Simulation summary

Task: estimate the CAM-B3LYP result for Sb substituting for Pb in PbCd3SSe3 (Pmm2) (1 in 4).
Answer: computed widest gap near the Fermi level 3.734 eV, computed gap between filled and empty levels 3.734 eV, net spin moment of the cell 1 μB and largest spin moment on one atom 0.356 μB

Task: estimate the HSE result for B4PAs2Sb (R3m).
Answer: computed widest gap near the Fermi level 1.169 eV and computed gap between filled and empty levels 1.169 eV